First-principles data

Q: What does a learned potential (on structures that it relaxed and DFT didn't) give for hexagonal PbW3O9 (P6/mmm) (ion: Pb, by: vacancy, directions: 1)?
A: The migration barrier for Pb by vacancies, by a learned potential is 0.29 eV.

Task: estimate the PBE result for cubic LiPd3 (Fm-3m).
Answer: energy of formation -0.18 eV/atom

Task: estimate the HSE06 result for tetragonal Cs2AuInBr6 (I4/mmm).
Answer: calculated least direct gap 1.70 eV

Task: estimate the r2SCAN result for hexagonal TiNb3S6 (P6322).
Answer: mean voltage with Li down to 0.05 V 1.05 V, capacity for Li down to 0.05 V 620 mAh/g and change of volume with Li down to 0.05 V 90 %

Task: estimate the r2SCAN result for InAlCm2O6 (P21/c).
Answer: shear modulus 81 GPa

Task: estimate the r2SCAN result for Zr2InC MAX phase.
Answer: energy of formation -0.83 eV/atom

Q: What does r2SCAN give for KTl2ScF6 (I4/m)?
A: The calculated band gap is 4.72 eV.

Task: estimate the r2SCAN+rVV10 result for NbO(PO4) (P4/nmm).
Answer: net moment 0.00 μB/atom

Q: What does r2SCAN give for tetragonal LuV2Ga4 (I4/mmm)?
A: The bulk modulus is 129 GPa.

Task: estimate the the free ion's multiplets result for tetragonal UNI (P4/nmm).
Answer: free f ion's effective moment at 300 K 3.7 μB

Task: estimate the PBE result for VO2(M).
Answer: energy of formation -2.34 eV/atom
In experiments on it, the formation enthalpy is -2.49 eV/atom (298 K).

Q: What does PBE give for tetragonal Ta2Be (I4/mcm)?
A: The net moment is 0.00 μB/atom.

Task: estimate the r2SCAN result for orthorhombic Li2NiAlO4 (Imma).
Answer: density 4.26 g/cm³, cohesive energy 5.01 eV/atom and states at Fermi level 0.221 per eV per atom

Task: estimate the HSE06+D3 result for monoclinic KPd3O6 (C2/m).
Answer: volume 14.9 Å³/atom

Q: What does PBE give for CeNi3In2 (P6/mmm)?
A: The volume is 18.0 Å³/atom.

Task: estimate the r2SCAN result for MnFe3N (P4/mmm).
Answer: density 7.04 g/cm³, energy above competing phases 57 meV/atom, cohesive energy 4.58 eV/atom and states at Fermi level 0.51 per eV per atom

Task: estimate the PBE result for ZrOsSi (Pnma).
Answer: energy of formation -0.83 eV/atom

Task: estimate the r2SCAN result for YFe4P12 (Im-3).
Answer: volume 13.7 Å³/atom

Q: What does r2SCAN give for triclinic ordered Cs0.5Na0.5VO3 (P-1)?
A: The energy of formation is -2.51 eV/atom.

Task: estimate the r2SCAN+rVV10 result for tetragonal ordered Na0.6Li1.4S (I4mm).
Answer: energy of formation -1.42 eV/atom

Q: What does r2SCAN+rVV10 give for cubic Cs2InAsCl6 (Fm-3m)?
A: The density is 3.59 g/cm³, the energy above competing phases is 190 meV/atom and the cohesive energy is 3.06 eV/atom.

Q: What does r2SCAN give for ThNi4P2 (P42/mnm)?
A: The density is 9.24 g/cm³, the energy above competing phases is 45 meV/atom, the cohesive energy is 5.26 eV/atom and the states at Fermi level is 0.78 per eV per atom.

Q: What does PBE give for Ca2SbF4 (P-3m1) (compare: mixture)?
A: The volume in PBE is 17.80 Å³ per atom and the formation energy in PBE is -3.321 eV per atom.

Q: What does r2SCAN+U give for rhombohedral LiNiF3 (R3c)?
A: The energy of formation is -2.65 eV/atom.